ZrAs3 (P21/m), no spin by r2SCAN+D4 => formation energy -0.70 eV/atom
ScHfP2 (I41/amd, tetragonal) by r2SCAN+rVV10 => volume 18.1 Å³/atom
Cd16Ga16O15N16Te (P1, triclinic) by hybrid DFT (HSE06) => calculated band gap with spin-orbit coupling 1.22 eV, density 6.61 g/cm³, energy above competing phases 154 meV/atom
Cs4La3YSe8 (R-3m, rhombohedral) by DFT (r2SCAN) => density 4.88 g/cm³, energy above competing phases 7 meV/atom, cohesive energy 4.50 eV/atom
KCu2GeSe4 (I-42m) by r2SCAN+rVV10 (remark: the magnetic order is undecided) => largest atomic moment 0.08 μB, magnetisation 0.02 T, size of the spin polarisation at Fermi level 4 %, lead of parallel spins over the best other order 1 meV per magnetic atom
Zn8Ga4TaSb3N16 (P-4, tetragonal) by DFT (r2SCAN) (remark: with spin-orbit coupling) => energy above competing phases 31 meV/atom
KPb4V3O12 (P-3, trigonal), (0001) facet by DFT (r2SCAN) => ionization potential 6.21 eV
NaY7C4 (P-6m2) by DFT (r2SCAN) (remark: the magnetic order is undecided) => magnetic moment 0.02 μB/atom
Ca3Al2Hf2SiO12 (I4122, tetragonal) by hybrid DFT (HSE06) => calculated least direct gap 6.48 eV
InBi3 (I-42d, tetragonal) by r2SCAN+rVV10 => magnetic moment 0.00 μB/atom
CeSi2 (cerium disilicide) (I41/amd, tetragonal) by DFT (r2SCAN) (remark: the magnetic order is undecided) => largest atomic moment 0.81 μB, magnetisation 0.17 T, size of the spin polarisation at Fermi level 14 %, lead of parallel spins over the best other order 2 meV per magnetic atom
Sc15VRu8OsPt7 (Cm, monoclinic) by DFT (r2SCAN) => formation energy -0.93 eV/atom
PbO2 (Pnnm) by DFT (r2SCAN) => magnetic moment 0.00 μB/atom
ZrAs2 (zirconium diarsenide) (I4/mcm, tetragonal), (110) facet, sites: 2 by RPA, on RPBE's structures => adsorption energy of CO in the RPA -0.61 eV
ScHf2CN2 (P4/nmm, tetragonal) by DFT (r2SCAN) => formation energy -1.78 eV/atom
Cs4SnTe2Se2 (Pnma, orthorhombic) by DFT (r2SCAN) => formation energy -1.18 eV/atom
TaSe2 (tantalum diselenide) (P-3, trigonal) by r2SCAN+rVV10 => mean surface energy of the equilibrium shape 0.37 J/m², share of the equilibrium shape on its main form of face 56 %, flatness of the equilibrium shape 3.27, elongation of the equilibrium shape 1, sphericity of the equilibrium shape 0.74, formation energy of a 5 nm particle -0.846 eV per atom
Mg4AlSbTe4 (I-4, tetragonal) by r2SCAN+rVV10 => magnetic moment 0.00 μB/atom
CuAg7In24As16Se16 (P-42m, tetragonal) by HSEsol => formation energy -0.43 eV/atom
Li2Si6O13 (P-1, triclinic) by DFT (r2SCAN) => calculated band gap 5.84 eV
HfMo (Fd-3m) by DFT (r2SCAN) => density 12.61 g/cm³, cohesive energy 5.89 eV/atom, states at Fermi level 1.104 per eV per atom
LaNbO4 (C2/c) by r2SCAN+rVV10 => bulk modulus 136 GPa
BaZnSbF (P4/nmm, tetragonal) by r2SCAN+rVV10 => formation energy -2.03 eV/atom
Bi2MoO6 (C2) by r2SCAN+D4 => magnetic moment 0.00 μB/atom
Na2Sn2(SO4)3 (I213, cubic) by DFT (PBEsol) => calculated band gap 4.12 eV
Sc3Nb2Si3 (P63/mcm, hexagonal) by DFT (PBEsol) => shear modulus 91 GPa, Young's modulus 223 GPa
Zr2Si3 (Pmma, orthorhombic), (110) facet by DFT (r2SCAN) => surface energy 1.68 J/m2
AgIn3As2S2 (P-4m2, tetragonal) by r2SCAN+rVV10 => shear modulus 19 GPa, Young's modulus 53 GPa
chalcopyrite ZGP, (110) facet, slab: large by the study of adsorption in HSE06+D4 (starting from r2SCAN's structures) => adsorption energy of H by HSE06+D4 -0.33 eV
Al32AsP31 (Pm) by DFT (r2SCAN) => bulk modulus 88 GPa
Fe3Pt (P4/mbm, tetragonal) by DFT (r2SCAN) => density 11.48 g/cm³, energy above competing phases 39 meV/atom, cohesive energy 5.09 eV/atom, states at Fermi level 0.58 per eV per atom
ZrNi4As2 (P42/mnm) by DFT-LDA => magnetic moment 0.00 μB/atom